DFT results

At the r2SCAN meta-GGA level, the (111) surface of Nb4Ru in C2/m shows a work function of 4.5 eV.
At the r2SCAN meta-GGA level, a (2 1 2)-oriented surface of TiAuAl2 in P4/mmm, #123 shows a work function of 4.3 eV.
At the r2SCAN meta-GGA level, a (0 1 7)-oriented surface of NbW2B4 in Immm, #71 shows a work function of 4.4 eV.
According to r2SCAN meta-GGA, the (221) surface of ZrPd3 in Pm-3m has a work function of 4.2 eV.
According to r2SCAN meta-GGA, a (0 0 1)-oriented surface of Ta2NbN in P4/nmm, #129 has a work function of 3.4 eV.
At the r2SCAN meta-GGA level, a (1 1 1)-oriented surface of LaIr in Cmcm, #63 shows a work function of 3.5 eV.
At the DFT (PBEsol) level, a (11-20)-oriented surface of PdAu6 in R-3m, #166 shows a work function of 5.3 eV.
According to r2SCAN meta-GGA, a (11-21)-oriented surface of YRu3Si2 in P6/mmm, #191 has a work function of 4.5 eV.
At the r2SCAN meta-GGA level, the (10-10) surface of Ti2GaC MAX phase in P63/mmc shows a work function of 4.0 eV.
According to r2SCAN meta-GGA, the (20-1) surface of Ti2FeSi2 in C2/m has a work function of 3.9 eV.
At the r2SCAN+rVV10 level, a (12-32)-oriented surface of Pd20Sb7 in R-3, #148 shows a work function of 4.7 eV.
At the r2SCAN meta-GGA level, a (1 1 0)-oriented surface of CoBe3 in I4/mmm, #139 shows a work function of 4.9 eV.
At the DFT (PBEsol) level, a (2 1 0)-oriented surface of ScC in Pnma, #62 shows a work function of 3.5 eV.
At the r2SCAN+rVV10 level, a (0 1 0)-oriented surface of LaMg5Ga2 in Amm2, #38 shows a work function of 3.2 eV.
At the r2SCAN meta-GGA level, a (10-12)-oriented surface of SrLaIn in P6_3/mmc, #194 shows a work function of 2.9 eV.
At the r2SCAN meta-GGA level, a (6 3 1)-oriented surface of MnFe8 in I4/mmm, #139 shows a work function of 4.1 eV.